Calculated properties

(1 1 1)-oriented chi-Fe5C2 surface; r2SCAN; surface energy 2.30 J/m2
(2 0 1)-oriented Cs2Gd4Cu4S9 surface (space group C2/m); r2SCAN; surface energy 0.57 J/m2
RbBi2 (space group Fd-3m), (110) surface; r2SCAN+rVV10; surface energy 0.39 J/m2
(2 1 1)-oriented TiPtZn2 surface (space group F-43m); r2SCAN; surface energy 1.74 J/m2
(1 1 0)-oriented HgCd2S3 surface (space group Cmc2_1); r2SCAN; surface energy 0.31 J/m2
(3 1 1)-oriented Ca6HfO8 surface (space group Fm-3m); r2SCAN; surface energy 1.45 J/m2
Mg3Ir2P2 (space group Cmcm), (010) surface; r2SCAN; surface energy 1.22 J/m2
MgRh6P4 (space group P-6m2), (10-11) surface; r2SCAN; surface energy 1.40 J/m2
(11-22)-oriented Ca2Au7Al3 surface (space group P-6m2); r2SCAN; surface energy 0.76 J/m2
(10-11)-oriented NaRh6As4 surface (space group P-6m2); r2SCAN; surface energy 1.30 J/m2
(10-11)-oriented Ta2Ni3Si Laves phase surface; r2SCAN; surface energy 2.77 J/m2
(11-20)-oriented AgSn2Se3 surface (space group P-3m1); r2SCAN+rVV10; surface energy 0.46 J/m2